formula  symmetry  system  theory  theoretical energy gap [eV]  observed
SiGe  P21  -3% uniaxial strain along [100], other dimensions held  HSE06  1.26  Si0.5Ge0.5 (alloy, amorphous): optical gap = 1.43 eV (film, hydrogenated a-Si,Ge:H, about 50 at.% Ge, magnetron sputtered, Tauc plot)
monoclinic CaBa$_2$O$_3$  C2/c  [001], [010] shear strain component = +2.4%  DD-r²SCANH  5.69  -
cubic Hf$_4$P  Pm$\bar{3}$m  -  M06-SX  0.00  -
tetragonal Sr$_4$NBiO  I4mm  -  DD-r²SCANH  1.29  -